Simulation summary

## C vacancy near the interface of SiO2 on 4H-SiC(11-20), 0.8 Å into the 4H-SiC from interface 2, at a site bonded to 1 O + 3 Si
TASK results
remark: one site in one model; the defect moves or rebonds away from this site; includes a wider rearrangement of the stack; a charge may be bound only by the small cell; an unsure charge correction; the same calculation in HSE06 missed its lab check
transition level above valence band of 4H-SiC (0/-3): 2.37 eV